TlTaN2 [R-3m] | HSE06+D3 | total magnetic moment per atom: 0.0 μB/atom
La3ScSe6 [R-3c] | r2SCAN+rVV10 | total magnetic moment per atom: 0.0 μB/atom
WNi2Zn [Fm-3m] | r2SCAN meta-GGA | total magnetic moment per atom: 0.0 μB/atom
BaCdI4 [I41/a] | r2SCAN+rVV10 | total magnetic moment per atom: 0.0 μB/atom
ZnBeS2 [P4_12_12] | DFT (PBE) | total magnetic moment per atom: 0.0 μB/atom
GeTe [P-43m] | r2SCAN+D4 | total magnetic moment per atom: 0.0 μB/atom
NiPdF6 [R-3] | DFT (PBE) | total magnetic moment per atom: 0.2 μB/atom [experiment: saturation moment per atom = 0.177 μB (LiSbF6 type, 4.2 K, magnetization vs 1/H)]
K2SnGeF6 [Pm] | r2SCAN+rVV10 | total magnetic moment per atom: 0.0 μB/atom